Ga2GeSe2Br2 [R-3m] by r2SCAN+rVV10 → bulk modulus B_0 26 GPa
triclinic Fe₂Ni₁₁O₁₄ [P-1] by r2SCAN+U → bulk modulus B_0 194 GPa
LiCuCdGeSe2S2 [Pmn21] by r2SCAN+rVV10 → bulk modulus B_0 51 GPa
Ba3HfO5 [P4/mmm] by r2SCAN meta-GGA → bulk modulus B_0 106 GPa
rhombohedral SnTl₂B₆O₁₂ [R-3] by r2SCAN meta-GGA → bulk modulus B_0 45 GPa
tetragonal BeCu₂GeS₄ [I-4] by r2SCAN meta-GGA → bulk modulus B_0 89 GPa
tetragonal Ti₈GaN₄ [I4/m] by r2SCAN meta-GGA → bulk modulus B_0 181 GPa
GdAg16Al7B8O32 [I-4] by r2SCAN meta-GGA → bulk modulus B_0 149 GPa
CrB2O6 [I-42m] by r2SCAN+rVV10 → bulk modulus B_0 26 GPa
monoclinic RuTiLa₂O₆ [P2₁/c] by r2SCAN meta-GGA → bulk modulus B_0 190 GPa
cubic LiCs₂Ge₃Sb [P2₁3] by r2SCAN meta-GGA → bulk modulus B_0 18 GPa
CsAc3Sb2S2 [R-3m] by r2SCAN+rVV10 → bulk modulus B_0 42 GPa
triclinic TaCu₂O₄ [P-1] by r2SCAN+U+rVV10 → bulk modulus B_0 131 GPa
monoclinic Ti₄MgC₃N₂ [C2/m] by r2SCAN meta-GGA → bulk modulus B_0 243 GPa
TiW2O6 [P42/mnm] by r2SCAN meta-GGA → bulk modulus B_0 282 GPa
Ba7Ge4Te5 [Pm] by r2SCAN meta-GGA → bulk modulus B_0 23 GPa
hexagonal Tc₃PaB₂ [P6/mmm] by r2SCAN meta-GGA → bulk modulus B_0 254 GPa
PX-phase TiPbO₃ by r2SCAN+U → bulk modulus B_0 67 GPa; vs experiment: TiPbO3 (tetragonal perovskite, P4mm): bulk modulus 88 GPa (single crystal, Brillouin light scattering)
monoclinic Tb₂Br₃ [C2/m] by r2SCAN+rVV10 → bulk modulus B_0 30 GPa
rhombohedral BiYLi₂Te [R-3m] by r2SCAN+D4 → bulk modulus B_0 23 GPa
orthorhombic Ga₄AsPS₃ [Pca2₁] by r2SCAN+rVV10 → bulk modulus B_0 50 GPa
triclinic BiNaO₃ [P-1] by r2SCAN+rVV10 → bulk modulus B_0 65 GPa
monoclinic Cu₂₇Se₁₆ [P2] by r2SCAN meta-GGA → bulk modulus B_0 82 GPa
tetragonal Zr₃MgN₄ [I4/mmm] by r2SCAN meta-GGA → bulk modulus B_0 240 GPa